Pd(SO₄)₂ (010) (C2/m), 2 O termination above PdS₂O₄, from the bulk band edges; HSE06; electron affinity: 6.65 eV
monoclinic ZrO₂, F–Sr defect pair (Fᵢ–Sr_Zr); HSE06 (remark: Sr_Zr–F_i(0) can rearrange into a lower defect; the host may rearrange around Sr_Zr–F_i(0); Sr_Zr–F_i can rearrange into a lower defect; the host may rearrange around Sr_Zr(0); the host may rearrange around F_i(0); F_i can rearrange into a lower defect); binding energy (positive if they attract) (Sr_Zr(0) + F_i(0) → Sr_Zr–F_i(0)): 1.67 eV
Cu₂Sc₂O₅ (100) (Pna2₁), O termination above Cu, Sc and O, from the bulk band edges; HSE06; electron affinity: 3.17 eV
V₂AlC MAX phase, chromium dissolved at low concentration; r²SCAN (remark: it replaces V; with a chemical potential of -0.86 eV for the replaced atom); heat of solution from its element: 0.13 eV
CaSnO₃ (100) (Pnma), 2 O termination above Ca, from the bulk band edges; HSE06; electron affinity: 3.82 eV
BaLa₂Cr₂TiO₉ (111) (Cmmm), O (out of LaCrO) termination above half a plane of O, BaTi (out of BaTiO) and 2 O and, on the other side, O (out of BaTiO) termination above half a plane of O, LaCr (out of LaCrO) and 2 O; r²SCAN+U; filled surface states above valence top: 0.45 eV; empty surface states below conduction bottom: 0.59 eV; mean tensile surface stress averaged over directions: 0.1 N/m
Sc₂CrC₃ (131) (Pbam), C termination above CrC₂; r²SCAN; work function: 3.58 eV
AgSbSe₂F₆ (100) (C2/c), AgF₂ termination above F, from the bulk band edges; r²SCAN; electron affinity: 5.95 eV
ordered Mg₀.₅Zn₀.₅S (001) (P-4m2), half a plane of Zn termination above S, from the bulk band edges; HSE06; electron affinity: 2.97 eV
BaPdSi₂ (011) (Pmmn), Ba termination above Si; r²SCAN; outer atoms move out from slab middle (Ba): -0.11 Å
rhombohedral LiTaO₃ (R3c), interstitial Sb diffusion, triply positive; r²SCAN; migration barrier (within the (0 0 1) plane): 4.33 eV; upper bound on the migration barrier (in all three dimensions): 4.51 eV
CdGa₂SnAs₄ (I-42m), interstitial As diffusion, path: the easiest; r²SCAN+rVV10 on a learned potential's paths; migration barrier: 0.50 eV
Mg₂CdZnS₄ (I-42m), missing S atom (v_S); r²SCAN with HSE06 band edges; transition level above valence band (+2/0): 1.77 eV; transition level below conduction band (+2/0): 1.68 eV
Ba₃BAsS₇ (102) (Pnma), 2 S termination above Ba₂S₂, from the bulk band edges; r²SCAN+rVV10; electron affinity: 3.30 eV
In₂Te (Cmcm), neutral missing Te atom (v_Te), Te-rich limit; r²SCAN+rVV10; formation energy: 1.76 eV
10H-SiC (10-10) (P3m1), SiC (out of Si₃C₃) termination above Si₃C₃; r²SCAN; work function: 4.78 eV; vs lab value: SiC (phase not stated): work function = 3.5 eV (thermionic emission)
Ti₇MoN₈ (Fm-3m), neutral missing Mo atom (v_Mo), Mo-rich limit; r²SCAN (remark: Another defect let the crystal relax to a form that is 3 meV per atom lower, so the crystal may be unstable, though in a metal so small a gain may come from the sampling of k-points); formation energy: -0.22 eV
TiFeCoGa (100) (F-43m), FeCo termination above TiGa and, on the other side, TiGa termination above FeCo; r²SCAN; mean surface energy: 3.17 J/m²; mean tensile surface stress averaged over directions: 3.5 N/m
Cd₂ZnSe₂S (Cmc2₁), antisite Cd on the Zn sublattice (Cd_Zn), Δμ at the growth limit of lowest defect ΔH_f; r²SCAN+rVV10 with HSE06 band edges; formation energy with Fermi level in mid gap: 0.01 eV
pyrochlore Ca₂Ir₂O₇ (111), 3 O termination above CaIr₃; r²SCAN; work function: 4.01 eV
TiIr₁.₅Pt₁.₅ (Pm-3m), randomly mixed alloy; r²SCAN; mixing energy: -16.3 meV/atom; interaction parameter: -0.087 eV per shared site; density: 17.87 g/cm³; volume above Vegard's law: -0.4 %
Ti₄SiC₂ (001) (Cmcm), TiSi termination above Ti and, on the other side, Ti termination above C; r²SCAN; mean surface energy: 2.31 J/m²; mean tensile surface stress averaged over directions: 2.3 N/m
α-quartz SiO₂ (P3₂21), S–Mg defect pair (S_O–Mg_Si); PBE0; binding energy (positive if they attract) (Mg_Si(-1) + S_O(0) → Mg_Si–S_O(-1)): 2.11 eV; binding energy (positive if they attract) (Mg_Si(-2) + S_O(0) → Mg_Si–S_O(-2)): 0.71 eV
Sr₃P₆O₆N₈ (P-3), interstitial H (Hᵢ); r²SCAN with HSE06 band edges; transition level above valence band (+1/-1): 2.81 eV; transition level below conduction band (+1/-1): 3.20 eV